DFT results

## MgPd6Zn5 intermetallic (Cmmm, orthorhombic)
r2SCAN results
formation energy: -0.62 eV/atom

## Ba2RuN2 (barium ruthenium nitride) (I4/mmm, tetragonal), substitutional La on the Ba site (LaBa), 1-in-10 replacement
WC results
remark: doubtful: it includes the strain energy of another functional's geometry
substitution energy: -0.66 eV

## ThSi2-type yttrium disilicide, substitutional Zr on the Y site (ZrY), 1-in-10 replacement
r²SCAN+SOC results
remark: doubtful: it includes the strain energy of another functional's geometry
substitution energy: 1.03 eV

## ScHfTi2Sb2 (scandium hafnium titanium antimonide) (I4mm, tetragonal), substitutional Ta on the Ti site (TaTi), 1-in-10 replacement
r2SCAN results
lattice constant a: 3.999 Å
lattice constant c: 15.38 Å
mean distance from the doped site to its 8 nearest neighbours: 2.856 Å
change in volume per atom: 0.125 %

## γ-Nb4N3, substitutional W on the Nb site (WNb) (5-fold site), 1-in-20 replacement
r2SCAN results
lattice constant a: 4.383 Å
lattice constant c: 8.631 Å
mean distance from the doped site to its 5 nearest neighbours: 2.188 Å
change in volume per atom: -0.391 %

## HfFeGe (hafnium iron germanide) (P4/nmm, tetragonal), (001) facet, film thickness 12.4 Å
SevenNet-l3i5 (machine-learned potential) results
surface energy: 1.03 J/m2

## Heusler VNi2Ga, substitutional W on the vanadium site (W_V), 1-in-8 replacement
vdW-DF2 results
remark: doubtful: it includes the strain energy of another functional's geometry
substitution energy: 1.04 eV

## Pd7Cu4Ga intermetallic (P-3m1, trigonal)
r2SCAN results
lattice constant a: 4.267 Å
lattice constant c: 10.45 Å

## Sc5Si3 (P63/mcm), Lu substituting for Sc (15-fold site), 1 in 30
PBEsol results
density of states within about 0.4 eV of the Fermi level: 0.694 states/eV per atom

## InGa2As3 (P1), neutral As vacancy (site 3 of 4), 36-atom cell, from the pure elements
vdW-DF3-opt2 results
remark: doubtful: it includes the strain energy of another functional's geometry
formation energy: 2.34 eV

## In2GaP3 (R3), neutral Ga vacancy (site 1 of 2), 24-atom cell
r2SCAN results
remark: doubtful
mean outward shift of the defect site's first shell of neighbours: -0.047 Å

## AlBAs2 (P-4m2), P substituting for As (next to 2 Al and 2 B), 1 in 16
RS-DDH results
calculated widest gap near the Fermi level: 1.101 eV
calculated gap between filled and empty levels: 1.101 eV

## L10 manganese aluminum, substitutional Nb on the Al site (NbAl), 25% Nb-doped
LDA results
density of states within about 0.4 eV of the Fermi level: 0.922 states/eV per atom
spin polarisation near the Fermi level: -55.80 %
net spin moment of the cell: 5.648 μB
largest spin moment on one atom: 1.453 μB

## Rb2NiBr5 (rubidium nickel bromide) (I4mm, tetragonal), substitutional Cs on the Rb site (CsRb), 1-in-8 replacement
B1WC results
calculated widest gap near the Fermi level: 1.345 eV
calculated gap between filled and empty levels: 1.345 eV
net spin moment of the cell: 4 μB
largest spin moment on one atom: 0.909 μB

## Y8SiSe3S4 (R-3m, rhombohedral), neutral S vacancy (VS) (site 2 of 2), calculated in a cell of 32 atoms
LDA results
density of states within about 0.4 eV of the Fermi level: 0.413 states/eV per atom

## ScCuOS (R-3m, rhombohedral), (11-20) facet, film thickness 3.6 Å
HISS results
calculated smallest direct gap: 2.956 eV

## SrSbO3 (C2/m)
PBEsol results
remark: doubtful
hole mass (harmonic mean over directions): 0.838 m_e

## NbRh2Al3 intermetallic (P4/mmm, tetragonal)
PBEsol results
density of states within about 0.2 eV of the Fermi level: 0.380 states/eV per atom
shear modulus (Hill average): 93.08 GPa
Young's modulus (Hill average): 239.3 GPa
elastic constant C11: 309.9 GPa
elastic constant C12: 123.0 GPa
elastic constant C13: 140.2 GPa

## Pt5Ni intermetallic (P-62m, hexagonal), (10-10) facet, film thickness 4.1 Å
HSE06 results
magnetic moment: 0.78 μB/atom

## lanarkite-type dilead molybdate, substitutional H on the O site (HO) (site 3 of 4), 1-in-20 replacement
LDA results
remark: doubtful: differences from other cells or methods may come from unequal k-meshes, smearings or other settings
largest spin moment on one atom: 0.745 μB

## Sc2GaAlN4 (scandium gallium aluminum nitride) (P2/m, monoclinic), substitutional Cd on the Al site (CdAl), 1-in-4 replacement
r2SCAN results
lattice constant a: 5.283 Å
lattice constant b: 3.112 Å
lattice constant c: 5.389 Å
mean distance from the doped site to its 6 nearest neighbours: 2.277 Å
change in volume per atom: 3.047 %

## LaAgSeTe (P21/c)
r2SCAN results
lattice constant a: 6.860 Å
lattice constant b: 8.029 Å
lattice constant c: 7.912 Å

## rhombohedral potassium niobate, substitutional Ni on the Nb site (NiNb), 25% Ni-doped
PBEsol+U results
remark: doubtful: the moment doesn't fit the electron count, so bands are partly filled on this k-mesh
net spin moment of the cell: 1.74 μB
largest spin moment on one atom: 0.973 μB

## YPt2Al3 intermetallic (P-3m1, trigonal), neutral Y-on-Pt antisite (YPt), vs. pure elements, 54 atoms/cell
PET-OMat-S (machine-learned potential) results
formation energy: 2.95 eV

## Li2CuSn2 intermetallic (I41/amd, tetragonal)
PBEsol results
formation energy: -0.33 eV/atom

## BaRhB (barium rhodium boride) (P4/nmm, tetragonal)
OFR2 results
calculated band gap: 0.00 eV

## ZrSeHI (R3m, rhombohedral)
PET-MAD-S 1.6+D3(BJ) (machine-learned potential) results
elastic constant C44: 10.25 GPa
Poisson's ratio (Hill average): 0.222

## NdFe2Si2 (I4/mmm), (101) surface, 3.7 Å film
PBEsol+DMFT results
largest lasting moment of a d shell in the paramagnet: 0.933 μB
largest instantaneous moment of a d shell: 1.924 μB
mass enhancement of the quasiparticles: 2.198

## Mn4AuC2As (P-6m2, hexagonal), neutral Mn vacancy (VMn) (site 2 of 2), vs. pure elements, 32 atoms/cell
r2SCAN results
formation energy: 2.51 eV

## Nb3Rh7 intermetallic (C2/m, monoclinic)
SevenNet-0 (machine-learned potential) results
volume: 15.3 Å³/atom

## Pt2Sn5 (R-3m), (10-11) surface, 7.8 Å film
PBEsol results
work function: 4.24 eV

## Sr3Au4Al2 intermetallic (C2/m, monoclinic), (010) facet, film thickness 4.6 Å
r2SCAN results
mean distance to the nearest neighbour: 2.704 Å
distance between the film's outermost nuclei: 3.030 Å
shortest distance between two atoms: 2.499 Å